Computed values

ALD surface step NH3* + Br* → NH2* + HBr* on Mo(110) with 3.6 nm⁻² of preadsorbed Br, cell cross-section 1.12 nm^2 by RPBE//rev-vdW-DF2 → E_TS − E_IS, with the reactants adsorbed separately as the initial state 1.89 eV, E_a,rev (from separately adsorbed products) 0.26 eV
reaction N2H4* + O* → NH2NH* + OH* on the Ru(10-11) surface by r2SCAN+rVV10//rev-vdW-DF2 (remark: the same calculation in rev-vdW-DF2 missed its lab check; the barrier may be too low, as DFT didn't follow the whole path) → E_TS − E_IS, with the reactants adsorbed separately as the initial state 0.58 eV
reaction CH2CHCH2* + O* → CH2CHCH* + OH* on the Ir(211) surface by RPBE//rev-vdW-DF2 → E_TS − E_IS, with the reactants adsorbed separately as the initial state 1.75 eV
elementary step cyclo[CCCH2CHCHCHCH2CH]* + O* -> cyclo[CCCH2CHCHCCH2CH]* + OH* on the Rh(211) surface by r2SCAN+rVV10//rev-vdW-DF2 (remark: the same calculation in rev-vdW-DF2 missed its lab check; the slab's lower magnetic state isn't used) → E_TS − E_IS, with the reactants adsorbed separately as the initial state 2.07 eV